rhombohedral intermetallic Li3Rh2Ga3 in R3m was studied in DFT (r2SCAN), where its bulk resistivity times mean free path along the axis where the product is largest equals 28.6 ×10⁻¹⁶ Ω m².
rhombohedral intermetallic Co2Ir3 in R-3m was studied in DFT (r2SCAN), where its average volume per atom equals 13 Å3/atom.
orthorhombic Ca3Ir2As3 (calcium iridium arsenide) in Cmcm was studied in DFT (r2SCAN), where its absorption cross section per unit volume of a small sphere in water from 400 to 700 nm equals 21 μm²/μm³ and its absorption cross section per unit volume of a small sphere in water from 700 to 1350 nm equals 8.0 μm²/μm³.
Ba3LaAl8 in R3m was studied in DFT (r2SCAN), where its average partial charge on barium by Bader partitioning equals 0.95 e, its average partial charge on lanthanum by Bader partitioning equals 1.18 e and its average partial charge on aluminum by Bader partitioning equals -0.50 e.
rhombohedral intermetallic In8GaBi6 in R-3 was studied in r2SCAN+rVV10, where its DOS at the Fermi level (SOC included) equals 0.41 per eV per atom.
C17H10FN3O2 in P-1 was studied in r2SCAN+rVV10, where its electron occupation of the 2p subshell per carbon atom equals 2.7, its VBM-referenced center of mass of the occupied C 2p partial DOS equals -5.16 eV, its electron occupation of the 1s subshell per hydrogen atom equals 0.7, its VBM-referenced center of mass of the occupied H 1s partial DOS equals -6.15 eV, its electron occupation of the 2p subshell per oxygen atom equals 4.4 and its VBM-referenced center of mass of the occupied O 2p partial DOS equals -4.53 eV.
TlSe-type InGaTe2 in I4/mcm was studied in r2SCAN+rVV10, where its interband ε_2 at 3 eV equals 24 and its interband ε_2 at 5 eV equals 8.4.
Within DFT (r2SCAN), orthorhombic Ta2VB4 (tantalum vanadium boride) in Immm is found to have an average volume per atom of 10 Å3/atom.
Within r2SCAN+rVV10, monoclinic Ba5YTe6 (barium yttrium telluride) in C2/m is found to have a Ba 5d partial density of states at the Fermi level per eV per Ba atom of 0.41, an Y 4d partial density of states at the Fermi level per eV per Y atom of 0.68, a Te 5s partial density of states at the Fermi level per eV per Te atom of 0.001 and a Te 5p partial density of states at the Fermi level per eV per Te atom of 0.029.
tetragonal FeTaMoO6 (iron tantalum molybdenum oxide) in P42nm was studied in r2SCAN+U, where its modulus of rigidity (G) equals 84.4 GPa, its Young's modulus (Y) equals 222 GPa, its lateral contraction ratio ν equals 0.32, its mass per unit volume equals 6.94 g/cm^3, its hydrostatic bulk modulus equals 203 GPa and its elastic anisotropy index Aᵁ equals 0.98.
Within r2SCAN shifted to the HSE06 gap, monoclinic Ta2O5 (tantalum(V) oxide) in P2/m is found to have a direct-transition absorption onset at α = 1 × 10⁴ cm⁻¹ of 4.83 eV, a computed absorption onset relative to the band gap of 0.93 eV, a direct-transition absorption onset at α = 10 × 10⁴ cm⁻¹ of 5.02 eV, a direct absorption coefficient at 589 nm of 0.00 per μm and a maximum theoretical PV efficiency for a 0.5-micrometer-thick absorber (direct absorption only) of 0.0 %.
trigonal BH2MnO6P in P3221 was studied in r2SCAN+U, where its effective valence band density of states (300 K) equals 8.7e+20 cm⁻³, its energy separation to the next valence band of the same spin equals 0.00 eV and its splitting between the highest spin-up and highest spin-down valence states equals 0.13 eV.
tetragonal GaSn2Sb (gallium tin antimonide) in I-42d was studied in r2SCAN+rVV10, where its absorption cross section per unit volume of a small sphere in water from 400 to 700 nm equals 9.1 μm²/μm³ and its absorption cross section per unit volume of a small sphere in water from 700 to 1350 nm equals 3.0 μm²/μm³.
Within r2SCAN+rVV10, monoclinic HRbS3 in P21 is found to have an average partial charge on rubidium by Bader partitioning of 0.83 e, an average partial charge on hydrogen by Bader partitioning of 0.15 e and an average partial charge on sulfur by Bader partitioning of -0.33 e.
Within DFT (r2SCAN), orthorhombic intermetallic Tb11Pd4In9 in Cmmm is found to have an average volume per atom of 25 Å3/atom.
Within DFT (r2SCAN), SrPd2Al5 in Immm is found to have a real relative permittivity (n² − k²) at 633 nm of -3.6 and an Im(ε) at 633 nm of 17.
Within r2SCAN+rVV10, tetragonal Ba2Sc2Bi2As (barium scandium bismuth arsenide) in I4/mmm is found to have a plasma energy ħω_p of 1.95 eV, a root-mean-square Fermi velocity of 2.24 ×10⁵ m/s, a resistivity–mean free path product (ρλ) of 35.2 ×10⁻¹⁶ Ω m², a smallest intraband plasma frequency of 1.24 eV, a ħω_p (max) of 2.22 eV and a figure of merit ρλ along the optimal transport axis of 28.8 ×10⁻¹⁶ Ω m².
Sc3IrSi3 in Pnma was studied in DFT (r2SCAN), where its bulk elastic modulus equals 135 GPa.
Within r2SCAN+rVV10, rhombohedral Br2Ce2Se in R-3m is found to have a site-projected magnetic moment of Ce of 1.09 μB.
monoclinic intermetallic Mg2Pd8In in C2/m was studied in DFT (r2SCAN), where its Mg–Pd nearest-neighbor distance equals 2.68 angstrom, its minimum Pd–Pd interatomic distance equals 2.72 angstrom and its Pd–In nearest-neighbor distance equals 2.74 angstrom.
rhombohedral Na3PaPu3Se8 (sodium protactinium plutonium selenide) in R-3m was studied in r2SCAN+rVV10, where its average volume per atom equals 28 Å3/atom.
Within DFT (r2SCAN), tetragonal Sc2Ni3RhSi4 (scandium nickel rhodium silicide) in P-4m2 is found to have an interband ε_2 at 0.5 eV of 32, an interband ε_2 at 0.75 eV of 33, an interband ε_2 at 1 eV of 22, an interband ε_2 at 1.25 eV of 23, an interband ε_2 at 1.5 eV of 21 and an interband ε_2 at 2 eV of 14.
AcAlF6 in R-3m was studied in DFT (r2SCAN), where its electric field gradient V_zz at F equals -6.29 ×10²¹ V/m² and its (V_xx − V_yy)/V_zz at the F site equals 0.93.
Experimentally, Cs2MnBr4 (Pnma) has a density of 3.92 g/cm³ (orthorhombic, X-ray density). Within r2SCAN+U+rVV10, Cs2MnBr4 in Pnma is found to have an E_above_hull of 23 meV per atom and a mass per unit volume of 3.99 g/cm^3.